r2SCAN run on Na5C8S2 [Imm2] finished: net magnetic moment μ = 0.00 Bohr magnetons per atom
r2SCAN+rVV10 run on AgTe3 [Im-3m] finished: ΔH_f = -0.02 eV per atom
r2SCAN run on Na5Ba4SrMg5Ga5Se20 [P1] finished: net magnetic moment μ = 0.00 Bohr magnetons per atom
r2SCAN+rVV10 run on Na2S3 [Pnma] finished: mass density = 2.25 g/cm^3, energy relative to the most stable decomposition products = 6 meV per atom, E_coh per atom = 3.13 eV per atom
r2SCAN run on ZnAlAsS(01-18) surface [R3m] finished: surface energy per unit area = 0.71 J/m²
r2SCAN run on LaFe6Pd2TlSb24 [P2] finished: clamped-ion permittivity ε_∞ computed with the r2SCAN functional = 31.72
r2SCAN run on ordered Mg0.5Cd0.5 [Pm-3m] finished: G-modulus = 10 GPa, Young's modulus of elasticity = 29 GPa
r2SCAN+U run on BeNiO2 [P3m1], temperature: 300, grain: 20 finished: four-phonon scattering fraction for heat-carrying modes at 300 K from the Boltzmann transport equation with r2SCAN+U = 7.5 %, thermal-conductivity-weighted median phonon mean free path Λ_50 at 300 K (Boltzmann transport, r2SCAN with Hubbard U) = 20.8 nm